Relaxed structures from a DFT study of F on O's site in a stack of amorphous HfO2 and amorphous SiO2 between TiN(001) electrodes with 1.7 more O per nm²

They can include metastable forms and reference structures, such as a clean host or a free molecule. Learned potentials proposed many of the starting structures, and made any amorphous part.

A periodic cell (FHf35N65O121Si24Ti65, net moment 1 μB), relaxed in r2SCAN:
311
Lattice="10.79 0 0 0 10.79 0 -0.2897 2.055 31.5144" pbc="T T T"
N 6.404 0.275 0.045
N 5.556 4.401 0.022
N 0.586 7.707 0.009
N 8.878 9.395 0.037
N 2.264 10.206 0.038
N 3.952 1.928 0.051
N 8.077 2.724 0.103
Ti 3.506 3.997 0.146
N 9.72 5.261 0.073
Ti 1.021 5.677 0.141
Ti 5.137 6.476 0.146
N 7.206 6.864 0.068
Ti 2.665 8.126 0.146
N 4.705 8.534 0.06
Ti 4.331 10.612 0.083
Ti 5.982 2.315 0.167
Ti 6.436 0.247 2.145
N 8.495 0.672 2.103
Ti 10.568 1.083 2.08
N 1.832 1.5 2.084
Ti 3.881 1.891 2.134
N 5.999 2.323 2.129
Ti 8.132 2.734 2.119
N 10.149 3.16 2.088
Ti 1.392 3.523 2.131
N 3.497 3.987 2.123
N 7.652 4.81 2.105
Ti 9.687 5.233 2.124
N 0.997 5.65 2.112
Ti 3.073 6.062 2.13
N 5.162 6.482 2.121
Ti 7.268 6.907 2.123
N 9.305 7.317 2.092
Ti 0.538 7.755 2.137
N 2.654 8.148 2.119
N 6.83 8.97 2.095
Ti 8.894 9.395 2.111
N 0.171 9.811 2.076
Ti 2.226 10.257 2.118
N 4.332 10.63 2.122
Ti 5.618 4.409 2.163
Ti 4.764 8.574 2.153
N 10.559 1.092 4.24
Ti 5.999 2.317 4.224
N 8.072 2.742 4.249
N 1.417 3.573 4.236
Ti 3.489 3.992 4.228
N 5.579 4.404 4.239
N 9.722 5.236 4.233
Ti 1.017 5.659 4.21
N 3.082 6.068 4.249
Ti 5.151 6.484 4.221
N 7.242 6.892 4.243
N 0.592 7.735 4.229
Ti 2.662 8.142 4.236
N 4.754 8.557 4.243
Ti 6.838 8.982 4.239
N 8.9 9.389 4.224
Ti 4.33 10.637 4.244
N 6.416 11.041 4.244
Ti 8.487 0.677 4.3
Ti 1.839 1.502 4.294
N 3.906 1.916 4.256
Ti 10.136 3.154 4.282
Ti 7.658 4.81 4.271
Ti 9.312 7.31 4.271
Ti 0.176 9.814 4.253
N 2.25 10.226 4.259
N 5.989 2.324 6.34
N 3.488 4.001 6.336
Ti 5.576 4.41 6.313
Ti 9.726 5.242 6.33
N 5.165 6.482 6.328
Ti 0.597 7.738 6.325
N 2.678 8.148 6.345
Ti 4.767 8.552 6.327
Ti 8.915 9.378 6.337
Ti 6.414 11.026 6.345
N 8.486 0.669 6.384
Ti 10.567 1.08 6.38
N 1.831 1.508 6.383
Ti 3.902 1.929 6.411
Ti 8.059 2.755 6.393
N 10.131 3.16 6.397
Ti 1.397 3.584 6.351
N 7.651 4.816 6.361
N 1.009 5.662 6.36
Ti 3.1 6.074 6.383
Ti 7.232 6.887 6.383
N 9.319 7.309 6.377
N 6.838 8.971 6.388
N 0.184 9.807 6.381
Ti 2.251 10.222 6.398
N 4.334 10.629 6.365
Ti 8.462 0.629 8.445
Ti 1.777 1.557 8.44
Ti 5.983 2.327 8.417
Ti 3.47 4.062 8.39
N 5.556 4.407 8.359
Ti 7.636 4.768 8.434
N 9.734 5.232 8.418
Ti 5.156 6.487 8.401
Ti 9.386 7.3 8.45
N 0.605 7.738 8.437
Ti 2.679 8.125 8.424
N 4.787 8.566 8.407
N 8.92 9.374 8.427
Ti 4.396 10.553 8.369
N 3.89 1.919 8.516
Ti 10.141 3.221 8.456
N 1.389 3.615 8.471
Ti 0.988 5.689 8.463
N 7.253 6.887 8.529
Ti 6.863 9.03 8.507
Ti 0.157 9.756 8.468
N 6.398 11.031 8.47
N 10.562 1.088 8.565
N 8.057 2.732 8.613
N 3.097 6.08 8.571
N 2.305 10.221 8.705
O 5.897 2.453 10.438
O 5.234 6.396 10.448
O 2.846 8.046 10.425
O 7.621 4.761 10.488
O 9.265 7.101 10.547
O 0.249 9.892 10.486
O 8.546 11.452 10.53
O 1.715 1.875 10.618
Hf 3.899 2.089 10.634
O 3.183 4.053 10.598
O 1.068 5.816 10.62
O 7.104 8.889 10.636
O 10.128 3.039 10.681
Hf 7.214 6.774 10.674
Hf 7.815 2.78 10.922
Hf 3.346 6.168 10.954
Hf 10.615 0.997 11.113
Hf 2.181 9.772 11.075
O 3.948 10.86 11.283
Hf 1.096 3.918 11.419
Hf 10.509 7.007 12.029
Hf 7.847 10.131 12.02
O 6.828 1.147 12.516
O 1.378 8.104 12.506
O 4.18 2.282 12.627
O 1.291 11.012 12.554
O 10.522 4.999 12.661
O 2.493 5.333 12.74
O 4.065 7.311 12.725
O 9.385 8.888 12.664
O 9.492 1.248 12.758
O 7.017 6.706 12.812
O 7.925 3.556 12.856
O 6.043 9.567 13.025
O 5.066 4.63 13.101
O 1.536 2.907 13.34
Hf 4.853 11.274 13.278
Hf 3.435 3.774 13.832
Hf 6.796 4.887 13.847
Hf 5.616 7.804 13.795
Hf 2.413 7.154 13.93
Hf 8.065 1.812 14.066
O 10.09 6.966 14.171
Hf 1.746 0.993 14.343
O 3.316 10.233 14.26
O 8.246 10.452 14.39
Hf 10.388 4.94 14.66
Hf 9.726 8.996 14.665
O 3.588 1.899 14.882
O 5.928 11.534 14.998
O 9.582 3.083 15.105
O 1.492 5.625 15.102
O 5.809 6.298 15.146
O 0.088 10.741 15.102
O 6.647 3.226 15.159
O 1.569 8.432 15.361
O 8.311 5.274 15.543
O 7.958 8.305 15.618
F 5.368 9.001 15.732
O 4.065 4.159 15.761
O 8.149 1.491 16.178
O 1.235 2.065 16.233
Hf 3.293 9.22 16.181
Hf 7.151 10.297 16.207
Hf 5.038 2.2 16.264
O 3.338 7.004 16.363
Hf 10.189 1.195 16.613
O 10.218 8.065 16.742
Hf 8.098 3.526 16.795
O 10.47 5.503 16.826
Hf 4.878 5.677 16.792
Hf 1.228 6.885 16.804
O 3.08 11.017 16.868
Hf 8.519 6.819 16.956
O 8.977 10.348 17.294
O 6.107 3.909 17.491
O 6.04 11.547 17.497
O 9.814 2.855 17.747
O 6.576 6.745 17.657
Hf 2.166 1.65 18.019
O 4.052 2.53 18.117
O 1.488 8.607 18.105
O 6.819 9.28 18.096
O 0.473 11.138 18.167
O 8.521 4.978 18.324
O 4.045 9.008 18.419
Hf 10.259 9.299 18.449
Hf -0.057 4.394 18.617
O 1.442 5.91 18.628
O 4.307 6.218 18.655
O 1.47 3.266 19.034
O 9.039 7.484 19.006
Hf 5.612 7.909 19.024
O 7.497 2.127 19.064
Hf 7.043 10.949 19.248
Hf 5.781 3.058 19.297
Hf 2.497 9.202 19.718
O 2.716 11.342 19.864
O 8.971 10.307 19.995
Hf 2.843 5.718 20.056
Hf 8.301 5.95 20.149
O 5.343 11.977 20.118
O 0.438 9.288 20.399
O 6.952 4.281 20.589
O 4.481 4.485 20.571
O 10.055 4.785 20.57
O 6.204 6.632 20.585
O 3.084 7.58 20.631
O 6.271 9.36 20.565
Si 3.934 11.691 20.879
Si 9.998 10.008 21.235
Si 5.776 5.199 21.271
O 1.629 5.173 21.549
O 4.117 10.227 21.594
O 3.767 2.122 21.923
Si 0.222 4.54 21.956
Si 5.672 9.787 22.005
O 10.562 11.314 21.954
O 8.322 6.264 22.068
O 0.357 2.969 22.289
O 9.3 9.034 22.316
O 6.501 11.097 22.503
O 5.654 5.152 22.86
Si 0.433 1.543 23.013
O 5.623 8.699 23.184
O 10.288 5.168 23.256
O 1.969 11.888 23.304
Si 3.364 1.873 23.51
O 6.532 2.77 23.489
Si 8.859 5.892 23.533
O 0.645 8.428 23.644
Si 9.821 8.62 23.81
Si 6.212 12.011 23.838
O 3.19 9.176 24.011
Si 6.354 4.286 24.064
O 4.608 11.823 24.128
O 7.803 4.952 24.332
O 9.101 7.278 24.323
O 3.173 3.169 24.447
Si 4.619 8.538 24.449
O 10.501 12.204 24.447
Si 1.772 8.874 24.727
O 4.333 6.98 24.777
O 9.557 9.801 24.867
O 7.096 11.469 25.033
O 5.381 4.238 25.355
O 1.264 10.217 25.446
Si -0.204 10.915 25.458
Si 3.834 3.898 25.763
O 1.986 7.666 25.786
O 5.155 9.171 25.84
Si 3.311 6.772 26.047
O 2.96 5.223 26.059
Si 7.179 11.573 26.663
O 7.891 2.202 26.949
O 10.27 11.34 26.945
O 3.761 3.107 27.15
O 7.89 10.2 27.139
O 5.645 11.718 27.178
O 4.047 7.345 27.38
Si 4.949 8.708 27.415
O 8.233 4.803 27.586
O 8.702 7.491 27.608
O 1.714 12.424 27.636
O 10.199 3.003 27.818
Si 8.599 3.258 27.972
Si 0.136 12.359 28.033
O 6.349 8.458 28.132
Si 7.937 8.876 28.106
O 4.188 9.875 28.264
Si 2.841 2.531 28.373
Si 8.559 6.116 28.526
Si 5.02 11.259 28.603
O 3.945 12.373 29.199
O 2.108 3.505 29.403
O 9.823 5.631 29.439
O 8.108 2.899 29.464
O 8.693 9.285 29.466
O -0.071 11.795 29.503
O 7.362 6.495 29.555
O 6.255 11.04 29.575
Ti 8.17 2.756 31.288
Ti 1.631 3.565 31.278
Ti 9.911 5.257 31.266
Ti 8.975 9.34 31.283
Ti 7.313 6.835 31.368
Ti 6.523 11.049 31.44
Ti -0.112 11.835 31.351
N 10.292 3.176 31.508
N 1.154 5.628 31.504
N 2.79 8.12 31.495

A periodic cell (FHf35N65O121Si24Ti65), relaxed in r2SCAN:
311
Lattice="10.79 0 0 0 10.79 0 -0.2897 2.055 31.5144" pbc="T T T"
N 10.583 1.117 0.001
N 1.443 3.571 -0.001
N 5.556 4.395 0.028
N 0.587 7.701 0.012
N 8.882 9.39 0.038
N 2.267 10.203 0.045
N 6.406 0.273 0.052
N 3.953 1.922 0.057
N 8.081 2.723 0.105
N 9.72 5.256 0.078
Ti 1.024 5.672 0.143
N 7.206 6.859 0.073
Ti 2.668 8.12 0.149
N 4.705 8.53 0.062
Ti 4.333 10.611 0.086
Ti 5.982 2.31 0.172
Ti 3.508 3.993 0.151
Ti 5.138 6.47 0.151
Ti 6.438 0.241 2.15
N 8.497 0.666 2.103
Ti 10.569 1.077 2.083
N 1.834 1.492 2.088
Ti 3.886 1.884 2.138
N 6.001 2.317 2.134
Ti 8.131 2.727 2.12
N 10.15 3.153 2.092
Ti 1.392 3.516 2.137
N 3.498 3.979 2.127
N 7.654 4.803 2.109
Ti 9.688 5.225 2.129
N 1 5.642 2.113
Ti 3.077 6.055 2.131
N 5.164 6.475 2.126
Ti 7.267 6.899 2.125
N 9.306 7.309 2.092
Ti 0.542 7.749 2.142
N 2.656 8.14 2.123
N 6.831 8.964 2.094
Ti 8.897 9.387 2.115
N 0.175 9.804 2.079
Ti 2.228 10.248 2.119
N 4.334 10.623 2.126
Ti 5.62 4.403 2.17
Ti 4.764 8.567 2.159
N 10.562 1.081 4.242
Ti 5.997 2.308 4.222
N 1.42 3.561 4.237
Ti 3.491 3.978 4.23
N 5.581 4.394 4.247
N 9.724 5.226 4.232
Ti 1.021 5.648 4.214
Ti 5.153 6.472 4.217
N 7.243 6.883 4.247
N 0.595 7.724 4.229
Ti 2.665 8.131 4.235
N 4.756 8.547 4.248
Ti 6.841 8.969 4.233
N 8.902 9.379 4.219
Ti 4.331 10.628 4.248
N 6.418 11.031 4.244
Ti 8.488 0.667 4.297
Ti 1.844 1.49 4.297
N 3.909 1.905 4.264
N 8.073 2.733 4.255
Ti 10.14 3.143 4.288
Ti 7.66 4.804 4.276
N 3.086 6.056 4.26
Ti 9.315 7.299 4.267
Ti 0.181 9.803 4.258
N 2.254 10.213 4.266
N 5.989 2.312 6.346
Ti 1.403 3.569 6.349
N 3.493 3.983 6.338
Ti 5.578 4.399 6.321
Ti 9.726 5.229 6.322
N 5.17 6.469 6.333
Ti 0.607 7.721 6.324
N 2.683 8.132 6.349
Ti 4.768 8.535 6.33
Ti 8.918 9.366 6.322
Ti 6.417 11.013 6.339
N 8.486 0.658 6.374
Ti 10.564 1.064 6.383
N 1.836 1.49 6.383
Ti 3.912 1.911 6.427
Ti 8.054 2.747 6.407
N 10.133 3.148 6.387
N 7.651 4.809 6.36
N 1.013 5.645 6.358
Ti 3.112 6.063 6.412
Ti 7.226 6.876 6.39
N 9.321 7.295 6.378
N 6.841 8.958 6.382
N 0.187 9.789 6.371
Ti 2.255 10.198 6.417
N 4.339 10.613 6.369
Ti 8.438 0.611 8.43
Ti 1.797 1.541 8.441
Ti 5.97 2.317 8.426
Ti 10.15 3.212 8.42
Ti 3.489 3.99 8.386
N 5.561 4.394 8.386
Ti 7.631 4.797 8.421
N 9.735 5.218 8.417
Ti 0.968 5.668 8.448
Ti 5.188 6.486 8.413
N 0.612 7.709 8.439
Ti 2.694 8.113 8.428
N 4.795 8.548 8.415
N 8.929 9.367 8.391
Ti 0.146 9.71 8.441
Ti 4.41 10.539 8.379
N 3.898 1.883 8.535
N 1.393 3.594 8.479
N 3.106 6.048 8.546
N 7.261 6.886 8.547
Ti 9.382 7.275 8.464
Ti 6.883 9.01 8.514
N 6.401 11.016 8.458
N 10.557 1.065 8.589
N 8.055 2.742 8.6
N 2.297 10.189 8.746
O 8.469 0.698 10.49
O 5.921 2.378 10.517
O 7.615 4.813 10.5
O 2.879 8.012 10.5
O 7.265 8.905 10.525
O 0.177 9.791 10.47
O 1.714 1.84 10.559
O 3.194 3.954 10.645
O 1.091 5.745 10.617
O 5.223 6.455 10.556
O 9.287 7.059 10.567
Hf 3.93 2.026 10.67
O 10.111 3.019 10.684
Hf 3.296 6.063 10.7
Hf 7.204 6.832 10.727
Hf 7.849 2.872 10.795
Hf 10.605 0.936 10.941
Hf 2.151 9.748 10.986
O 4.003 10.723 11.226
Hf 1.066 3.852 11.351
Hf 7.946 10.133 12.018
Hf 10.466 6.996 12.109
O 1.272 11.053 12.417
O 1.375 8.015 12.549
O 9.474 0.973 12.642
O 4.065 2.007 12.708
O 10.617 4.983 12.686
O 9.377 8.809 12.746
O 6.141 9.309 12.681
O 6.75 0.994 12.847
O 2.89 5.522 12.755
O 8.038 3.47 12.863
O 7.154 6.641 12.893
O 5.26 4.366 13.039
Hf 4.907 10.922 13.116
O 1.645 3.02 13.244
Hf 3.566 3.753 13.78
Hf 6.889 4.806 13.883
Hf 8.327 1.79 14.009
Hf 2.428 7.078 13.974
O 4.219 7.92 14.08
O 3.158 10.385 14.149
Hf 1.758 1.078 14.177
O 10.038 6.895 14.245
Hf 6.241 7.984 14.193
O 8.215 10.355 14.403
Hf 10.445 4.817 14.69
Hf 9.802 8.983 14.758
O 9.942 2.832 14.872
O 0.139 10.768 14.927
O 3.637 1.973 15.024
O 1.503 5.572 15.068
O 5.533 9.998 15.089
O 6.061 6.192 15.219
O 6.639 3.061 15.253
O 1.605 8.446 15.362
O 8.403 4.985 15.613
O 7.855 8.194 15.607
O 4.122 4.343 15.73
Hf 3.54 9.275 15.859
O 8.246 1.425 16.104
O 1.365 1.947 16.23
O 3.251 6.965 16.312
Hf 7.213 10.347 16.254
Hf 4.921 2.461 16.375
Hf 10.307 1.143 16.521
O 10.229 7.953 16.703
O 10.539 5.442 16.833
Hf 4.913 5.89 16.822
Hf 1.275 6.873 16.838
F 5.219 8.23 16.788
Hf 8.6 6.633 16.925
Hf 7.935 3.329 17.028
O 9.207 10.167 16.972
O 3.175 10.778 17.001
O 6.072 11.736 17.285
O 9.804 2.795 17.634
O 5.995 4.064 17.591
O 6.806 6.674 17.902
Hf 2.178 1.491 18.043
O 0.498 11.058 18.134
O 3.974 2.629 18.195
O 6.969 9.49 18.151
O 8.601 4.891 18.344
O 1.407 8.441 18.296
Hf 10.261 9.221 18.432
Hf -0.034 4.303 18.613
O 1.531 5.731 18.592
O 4.323 6.428 18.709
O 7.396 2.308 18.955
O 1.33 3.02 19.034
O 9.126 7.479 18.991
O 4.137 9.186 18.988
Hf 5.706 8.042 19.05
Hf 7.003 11.098 19.306
Hf 5.62 3.22 19.386
Hf 2.41 9.212 19.863
O 8.914 10.524 19.945
O 2.659 11.376 19.986
Hf 2.834 5.828 20.1
Hf 8.281 5.983 20.082
O 5.298 12.075 20.098
O 0.305 9.386 20.418
O 10.047 4.812 20.547
O 6.904 4.386 20.602
O 4.476 4.624 20.62
O 6.376 9.493 20.618
O 6.172 6.782 20.66
O 2.812 7.596 20.855
Si 3.917 11.734 20.93
Si 9.902 10.158 21.214
Si 5.782 5.347 21.328
O 1.643 5.101 21.513
O 4.181 10.323 21.69
O 3.8 2.207 21.938
Si 0.198 4.589 21.94
O 8.311 6.302 22.009
O 10.516 11.409 21.984
Si 5.735 9.886 22.051
O 0.27 3.039 22.347
O 9.179 9.191 22.294
O 6.543 11.22 22.521
O 5.65 5.238 22.909
Si 0.416 1.616 23.044
O 10.308 5.304 23.22
O 5.667 8.795 23.228
O 1.971 11.984 23.291
Si 3.372 1.956 23.521
O 6.548 2.859 23.536
Si 8.857 5.984 23.486
O 0.593 8.544 23.562
Si 9.767 8.738 23.756
Si 6.221 12.1 23.871
O 3.175 9.218 23.971
Si 6.37 4.376 24.104
O 4.615 11.904 24.146
O 7.825 5.044 24.323
O 9.058 7.386 24.255
Si 4.608 8.612 24.447
O 3.192 3.247 24.463
O 10.52 12.268 24.494
Si 1.739 8.917 24.659
O 4.332 7.051 24.775
O 9.536 9.879 24.861
O 7.091 11.515 25.052
O 5.398 4.321 25.396
O 1.261 10.248 25.423
Si -0.2 10.956 25.471
O 1.933 7.68 25.689
Si 3.847 3.966 25.787
O 5.108 9.253 25.846
Si 3.277 6.836 26.017
O 2.959 5.282 26.068
Si 7.181 11.598 26.68
O 7.914 2.215 26.961
O 10.287 11.347 26.971
O 7.878 10.215 27.146
O 3.763 3.164 27.168
O 5.651 11.764 27.2
O 3.969 7.433 27.362
Si 4.912 8.766 27.413
O 8.237 4.81 27.592
O 8.679 7.501 27.605
O 1.734 12.446 27.648
O 10.216 3.018 27.837
Si 8.615 3.271 27.986
Si 0.155 12.373 28.048
O 6.316 8.471 28.111
Si 7.91 8.883 28.106
O 4.176 9.93 28.285
Si 2.849 2.568 28.386
Si 8.552 6.127 28.528
Si 5.026 11.3 28.622
O 3.961 12.422 29.218
O 2.099 3.529 29.415
O 9.817 5.644 29.441
O 8.118 2.906 29.474
O 8.669 9.281 29.469
O -0.054 11.801 29.513
O 7.353 6.503 29.555
O 6.262 11.055 29.584
Ti 8.174 2.751 31.296
Ti 1.63 3.564 31.291
Ti 9.908 5.258 31.267
Ti 8.973 9.336 31.283
Ti 7.312 6.831 31.371
Ti 6.526 11.046 31.449
Ti -0.111 11.829 31.359
N 2.791 8.113 31.497

A periodic cell (FHf35N65O121Si24Ti65), relaxed in r2SCAN:
311
Lattice="10.79 0 0 0 10.79 0 -0.2897 2.055 31.5144" pbc="T T T"
N 6.39 0.285 0.045
N 3.937 1.937 0.049
N 5.541 4.41 0.02
N 0.573 7.716 0.009
N 8.866 9.405 0.035
N 2.25 10.217 0.038
N 8.064 2.734 0.101
Ti 3.492 4.008 0.144
N 9.706 5.269 0.072
Ti 1.008 5.686 0.138
Ti 5.123 6.485 0.145
N 7.192 6.873 0.065
Ti 2.651 8.134 0.144
N 4.691 8.544 0.057
Ti 4.317 10.622 0.082
Ti 5.967 2.324 0.165
Ti 6.42 0.256 2.143
N 8.48 0.681 2.099
Ti 10.553 1.093 2.079
N 1.818 1.508 2.082
Ti 3.868 1.9 2.131
N 5.984 2.332 2.128
Ti 8.115 2.741 2.115
N 10.134 3.168 2.085
Ti 1.377 3.531 2.13
N 3.482 3.995 2.12
N 7.638 4.818 2.102
Ti 9.672 5.241 2.124
N 0.983 5.658 2.107
Ti 3.061 6.071 2.124
N 5.148 6.491 2.119
Ti 7.25 6.916 2.117
N 9.29 7.326 2.087
Ti 0.525 7.766 2.137
N 2.639 8.157 2.117
N 6.815 8.979 2.091
Ti 8.88 9.403 2.111
N 0.158 9.82 2.074
Ti 2.213 10.265 2.113
N 4.318 10.64 2.12
Ti 5.604 4.418 2.163
Ti 4.749 8.583 2.153
N 10.544 1.099 4.236
Ti 5.981 2.325 4.218
N 8.055 2.751 4.248
N 1.401 3.579 4.23
Ti 3.473 3.997 4.221
N 5.564 4.412 4.238
N 9.706 5.244 4.227
Ti 1.002 5.667 4.209
Ti 5.136 6.491 4.208
N 7.226 6.901 4.242
N 0.577 7.743 4.224
Ti 2.647 8.151 4.229
N 4.739 8.566 4.242
Ti 6.823 8.988 4.232
N 8.885 9.397 4.218
Ti 4.313 10.647 4.24
N 6.401 11.049 4.241
Ti 8.47 0.684 4.293
Ti 1.826 1.508 4.292
N 3.891 1.924 4.256
Ti 10.121 3.161 4.278
Ti 7.643 4.821 4.268
N 3.068 6.076 4.251
Ti 9.296 7.318 4.262
Ti 0.163 9.822 4.252
N 2.236 10.233 4.26
N 5.971 2.332 6.338
Ti 1.38 3.59 6.343
N 3.472 4.005 6.325
Ti 5.56 4.418 6.311
Ti 9.703 5.249 6.316
N 0.991 5.668 6.349
N 5.151 6.49 6.321
Ti 0.586 7.747 6.319
N 2.665 8.156 6.341
Ti 4.75 8.56 6.323
Ti 8.901 9.387 6.326
Ti 6.4 11.035 6.341
N 8.468 0.677 6.373
Ti 10.546 1.085 6.372
N 1.816 1.512 6.378
Ti 3.892 1.934 6.416
Ti 8.037 2.763 6.398
N 10.112 3.167 6.385
N 7.632 4.825 6.356
Ti 3.092 6.083 6.401
Ti 7.208 6.895 6.393
N 9.302 7.317 6.37
N 6.823 8.98 6.38
N 0.169 9.813 6.374
Ti 2.237 10.223 6.412
N 4.32 10.637 6.363
Ti 8.439 0.633 8.428
Ti 1.765 1.563 8.432
Ti 5.95 2.338 8.415
Ti 10.126 3.224 8.427
Ti 3.461 4.02 8.37
N 5.538 4.417 8.37
Ti 7.618 4.79 8.427
N 9.713 5.239 8.41
Ti 0.938 5.692 8.431
Ti 5.168 6.503 8.397
Ti 9.363 7.311 8.447
N 0.593 7.741 8.435
Ti 2.678 8.148 8.418
N 4.776 8.573 8.404
N 8.905 9.385 8.412
Ti 4.389 10.568 8.373
N 3.872 1.913 8.527
N 1.367 3.618 8.471
N 3.08 6.078 8.524
N 7.244 6.902 8.529
Ti 6.849 9.037 8.498
Ti 0.136 9.748 8.454
N 6.385 11.043 8.466
N 10.543 1.091 8.569
N 8.035 2.745 8.605
N 2.285 10.223 8.728
O 8.525 0.692 10.5
O 5.863 2.458 10.478
O 7.598 4.787 10.497
O 5.204 6.464 10.547
O 9.258 7.123 10.544
O 2.896 8.06 10.477
O 0.202 9.861 10.488
O 1.692 1.867 10.588
O 3.139 3.999 10.611
O 1.045 5.805 10.596
O 7.142 8.918 10.614
Hf 3.886 2.074 10.653
O 10.103 3.04 10.674
Hf 3.275 6.096 10.659
Hf 7.191 6.808 10.665
Hf 7.799 2.808 10.854
Hf 10.611 0.978 11.047
Hf 2.182 9.801 11.001
O 3.998 10.823 11.238
Hf 1.036 3.902 11.349
Hf 10.495 7.059 12.029
Hf 7.912 10.149 11.994
O 6.837 1.127 12.539
O 1.388 8.145 12.465
O 1.33 11.067 12.496
O 10.568 5.048 12.644
O 9.507 1.119 12.729
O 3.996 2.145 12.72
O 2.762 5.553 12.696
O 9.378 8.867 12.726
O 8.024 3.498 12.821
O 7.159 6.668 12.837
O 5.154 4.453 13.039
O 6.141 9.5 12.983
Hf 4.944 11.177 13.185
O 1.516 3.076 13.323
Hf 3.459 3.846 13.842
Hf 6.85 4.812 13.782
Hf 2.403 7.165 13.862
Hf 8.151 1.79 14.047
O 4.198 7.889 14.015
Hf 6.24 7.872 14.14
O 10.237 6.99 14.189
Hf 1.786 1.1 14.264
O 3.314 10.401 14.267
O 8.24 10.449 14.435
Hf 10.508 4.915 14.644
Hf 9.791 9.036 14.721
O 0.162 10.782 15.025
O 5.857 11.537 15.021
O 3.49 2.081 15.063
O 9.67 3.044 15.059
O 6.74 3.217 15.136
O 1.633 5.613 15.071
O 5.998 6.164 15.179
O 1.627 8.43 15.36
O 8.46 5.253 15.504
O 7.909 8.211 15.496
O 4.174 4.276 15.736
F 5.494 9.071 15.913
Hf 3.388 9.252 15.993
O 8.199 1.508 16.194
Hf 5.077 2.299 16.242
O 1.261 2.054 16.252
Hf 7.178 10.426 16.298
O 3.422 7.095 16.477
Hf 10.252 1.177 16.597
Hf 8.173 3.557 16.743
O 10.252 8.006 16.705
O 10.604 5.452 16.811
Hf 4.939 5.745 16.828
Hf 1.327 6.88 16.826
Hf 8.592 6.773 16.952
O 3.064 10.857 16.965
O 9.123 10.219 17.062
O 6.188 3.922 17.492
O 6.644 6.822 17.64
O 6.111 11.677 17.561
O 9.825 2.843 17.734
Hf 2.225 1.61 18.004
O 4.071 2.562 18.083
O 6.922 9.382 18.15
O 1.443 8.505 18.207
O 0.482 11.112 18.158
O 8.582 5.01 18.278
Hf 10.284 9.275 18.446
Hf 0.019 4.346 18.614
O 1.572 5.81 18.606
O 4.114 9.016 18.586
O 4.418 6.237 18.73
O 9.08 7.486 18.994
O 1.455 3.153 19.064
Hf 5.7 7.95 19.064
O 7.536 2.127 19.251
Hf 5.817 3.068 19.296
Hf 7.021 10.997 19.378
Hf 2.51 9.189 19.754
O 2.697 11.345 19.891
O 8.978 10.332 19.969
Hf 2.912 5.727 20.093
O 5.297 12.016 20.143
Hf 8.366 5.945 20.151
O 0.426 9.31 20.417
O 7.008 4.318 20.569
O 4.547 4.477 20.593
O 10.111 4.795 20.558
O 6.268 6.664 20.611
O 6.287 9.377 20.629
O 3.03 7.568 20.71
Si 3.898 11.712 20.911
Si 9.99 10.031 21.231
Si 5.838 5.222 21.276
O 1.686 5.118 21.553
O 4.108 10.25 21.631
O 3.728 2.145 21.949
Si 0.26 4.538 21.963
O 10.54 11.328 21.975
O 8.374 6.258 22.065
Si 5.656 9.812 22.051
O 0.339 2.971 22.308
O 9.273 9.059 22.31
O 6.491 11.13 22.516
O 5.706 5.185 22.865
Si 0.417 1.55 23.037
O 5.617 8.728 23.23
O 10.338 5.196 23.257
O 1.952 11.901 23.345
Si 3.345 1.894 23.536
O 6.533 2.792 23.504
Si 8.896 5.896 23.539
O 0.63 8.458 23.636
Si 9.805 8.644 23.801
Si 6.202 12.038 23.857
O 3.175 9.194 24.033
Si 6.376 4.309 24.079
O 4.599 11.85 24.146
O 7.841 4.951 24.336
O 9.106 7.292 24.319
O 3.168 3.197 24.465
Si 4.601 8.559 24.482
O 10.478 12.217 24.468
Si 1.75 8.886 24.733
O 4.32 7 24.802
O 9.534 9.815 24.868
O 7.082 11.48 25.045
O 5.386 4.27 25.358
O 1.238 10.222 25.463
Si -0.228 10.922 25.472
Si 3.84 3.922 25.777
O 1.958 7.669 25.785
O 5.131 9.193 25.871
O 2.956 5.238 26.081
Si 3.289 6.79 26.065
Si 7.161 11.582 26.675
O 7.875 2.21 26.956
O 10.253 11.346 26.961
O 7.869 10.206 27.145
O 3.766 3.123 27.159
O 5.626 11.729 27.186
O 4.012 7.37 27.402
Si 4.924 8.725 27.443
O 8.217 4.811 27.584
O 8.678 7.499 27.607
O 1.706 12.445 27.631
O 10.187 3.014 27.816
Si 8.586 3.268 27.975
Si 0.127 12.373 28.035
Si 7.917 8.883 28.114
O 6.327 8.469 28.152
O 4.168 9.893 28.292
Si 2.832 2.55 28.374
Si 8.543 6.123 28.526
Si 5.006 11.277 28.616
O 3.932 12.393 29.208
O 2.093 3.522 29.401
O 9.807 5.64 29.437
O 8.097 2.911 29.467
O 8.681 9.292 29.469
O -0.074 11.81 29.505
O 7.345 6.5 29.554
O 6.247 11.059 29.577
Ti 8.157 2.764 31.29
Ti 1.617 3.575 31.277
Ti 9.895 5.266 31.266
Ti 8.962 9.349 31.287
Ti 7.298 6.843 31.366
Ti 6.512 11.06 31.443
Ti -0.127 11.846 31.352
N 10.278 3.184 31.507
N 1.14 5.638 31.505
N 2.775 8.128 31.49
